Computed values

Calculations on a neutral As_{Na} center in KNa2AsS4 [I-42m] (32-atom cell) with DFT (r2SCAN) yield a mean outward NN displacement Δr around the defect of -0.127 Å and a maximum change in position of a host atom of 0.368 Å.
With DFT (r2SCAN), we obtain for the MgCd2SSe2 (001) surface [Immm] (11.7 Å film) a conduction band minimum below the vacuum level of 5.0 eV.
With r2SCAN-L, we obtain for NaCaCrH6 [F-43m] a calculated width of the largest electronic gap close to EF of 2.289 eV and a calculated E_LUMO − E_HOMO of 2.289 eV.
With DFT (PBEsol), we obtain for a (110)-oriented film of SrFeN2 (about 9 Å thick (on the ordered crystal's own axes)) a lattice constant a of 5.449 Å, a lattice constant b of 9.672 Å, a mean NN distance of 1.924 Å and a thickness t measured between outermost atomic centres of 7.924 Å.
With DFT (r2SCAN), we obtain for a neutral Pd_{Zn} center (site 2 of 3) in MgPd4Zn3 [P4/mmm] (32-atom cell) a DOS near EF (about ±0.4 eV) of 0.212 states/eV per atom.
With hybrid DFT (HSE06), we obtain for a Ge_{Al} center (site 1 of 3) in InAl5 [P4/mmm] (1 in 20) a substitutional energy of 0.4 eV.
With hybrid DFT (HSE06), we obtain for the CoNi2Au3Sn6 (100) surface [C2/m] (19.0 Å film) a workfunction of 4.6 eV.
Calculations on Ta2V2CN3 [P3m1] with PBEsol+DMFT yield a largest paramagnetic-state d-shell local moment at long times of 0.390 μ_B, a largest instantaneous d-electron local moment of 1.775 μ_B and a ratio of the quasiparticle effective mass to the band mass of 1.286.
With r2SCAN+rVV10, we obtain for Pb substituting for Si in CdI2-type SiS2 [P-3m1] (1 in 9) a substitutional energy of 2.8 eV.
With hybrid DFT (HSE06), we obtain for an As_{S} center (site 2 of 2) in Ag2ZnSnS3Te [P1] (1 in 15) a calculated width of the largest electronic gap close to EF of 0.713 eV and a calculated E_LUMO − E_HOMO of 0.000 eV.
With DFT (r2SCAN), we obtain for a Cd_{In} center in Hf2TiInC [P2/m] (1 in 6) a lattice constant a of 4.249 Å, a lattice constant b of 4.488 Å, a cell length c of 4.509 Å, a mean dopant–neighbour distance over the 12 closest atoms of 3.123 Å and a relative change in volume per atom of -0.117 %.
Calculations on the SrPt2InSb (010) surface [P21/m] (6.8 Å film) with hybrid DFT (HSE06) yield a workfunction of 3.8 eV.
Calculations on C substituting for Ge (site 2 of 3) in Sn2Ge3Si7 [Pm] (1 in 6) with hybrid DFT (HSE06) (remark: doubtful: it includes the strain energy of another functional's geometry) yield a substitutional energy of 2.1 eV.
Calculations on a neutral B interstitial in Zr4NbCN4 [R-3m] (30-atom cell, from the pure elements) with hybrid DFT (HSE06) (remark: doubtful: it includes the strain energy of another functional's geometry) yield an energy of formation of 4.0 eV.
With SevenNet-0 (machine-learned potential), we obtain for a Ni_{Cu} center in LaScCu4 [Cmmm] (1 in 16) a substitutional energy of -0.3 eV.
With optPBE-vdW, we obtain for a sheet of SiSb2Te4 [R-3m] (1 layer) a cleavage energy Ecl of 0.3 J m-2.
Calculations on a neutral Pd_{Hf} center in HfPd6In [P4/mmm] (32-atom cell) with DFT (PBEsol) yield a DOS near EF (about ±0.4 eV) of 0.709 states/eV per atom.
Calculations on BaPd2P [I41/amd] with DFT (r2SCAN) yield a DOS near EF (about ±0.4 eV) of 0.363 states/eV per atom.
Calculations on a freestanding sheet of NbWSSe3 [Pmn21] (2 layers) with DFT-LDA (remark: doubtful) yield a workfunction of 5.8 eV.
With hybrid DFT (HSE06), we obtain for the (001) surface of Au6AgIn3 [P21/m] (10.1 Å film) a workfunction of 4.2 eV.
Calculations on Pt substituting for Ni in NiAl3 [Pnma] (1 in 8) with DFT (r2SCAN) yield a substitutional energy of -1.0 eV.
Calculations on CrIr3 [Pm-3m] with BLYP yield a DOS near EF (about ±0.2 eV) of 0.711 states/eV per atom, an average vF of 5.799 10⁵ m/s, a spin polarization near the Fermi level of 40.55 % and a maximum atom-resolved spin moment of 1.776 μ_B.
Calculations on a Sb_{Sn} center (4-fold site) in Sr2Ag4GaSn3 [C222] (1 in 9) with DFT (PBEsol) yield a substitutional energy of -0.1 eV.
With DFT (PBEsol), we obtain for a neutral Mo_{Ta} center (site 2 of 2) in a sheet of Ta2Mo3S10 (30-atom cell) (remark: doubtful: it relaxed to a cell whose proportions differ from the given one's by over 8%) a workfunction of 5.9 eV.
Calculations on BaSi2 [C2/m] with hybrid DFT (HSE06) (remark: doubtful: the average over energy may be far from the value at the Fermi level itself, and can even change the other way) yield a DOS near EF (about ±0.4 eV) of 0.303 states/eV per atom.
With PET-OMat-S (machine-learned potential), we obtain for V5Cr4Ni [P4/mmm] a ΔHf of -0.1 eV atom⁻¹.
With hybrid DFT (HSE06), we obtain for a neutral V_{Ti} center (15-fold site) in Ti4N [Cmmm] (30-atom cell, Ti-rich) (remark: doubtful: it includes the strain energy of another functional's geometry) an energy of formation of 4.5 eV.
Calculations on the (110) surface of GeSi3 [I-42d] (7.8 Å film, hydrogen-capped) with hybrid DFT (HSE06) yield a calculated VBM–CBM gap of 1.8 eV.
With DFT (PBEsol), we obtain for As substituting for Sb (site 1 of 2) in Ca8Sb5Te [I-4] (1 in 10) a substitutional energy of -0.2 eV.
Calculations on an Al_{Zn} center in Ba2ZnNAs [P21/m] (1 in 8) with hybrid DFT (HSE06) yield a calculated width of the largest electronic gap close to EF of 1.010 eV and a maximum atom-resolved spin moment of 0.014 μ_B.
Calculations on a Mo_{Ta} center in TaNb2Al [P4/mmm] (1 in 8) with OFR2 (remark: doubtful: it includes the strain energy of another functional's geometry) yield a substitutional energy of 0.1 eV.
With vdW-DF3-opt1, we obtain for BaZn [Pm-3m] a DOS near EF (about ±0.2 eV) of 0.776 states/eV per atom and an average vF of 6.049 10⁵ m/s.